Computed values

adsorbate-free Si(100) with dimers buckled in a p(2×2) pattern relative to a-SiO2 (OH coverage 4.1 nm⁻²), initial uptake of SnCl4 with no inhibitor, precursor partial pressure 10 Pa | transition-state theory on r2SCAN+rVV10 (no better than guessing on published processes) (remark: this method missed its lab check on sticking probabilities; first steps on ideal surfaces, not a film's selectivity; one patch of a glass that a learned potential made; the slab has a lower form; this approach missed its lab check on selectivity; uptake on SiO2 may be too low; uptake on bare Si may be too high) | log10 of the uptake-rate selectivity for bare Si over SiO2 at 250 °C: 4.3 | log10 of the uptake-rate selectivity for bare Si over SiO2 at 400 °C: 4.3 | log10 of the uptake-rate selectivity for bare Si over SiO2 at 550 °C: 4.2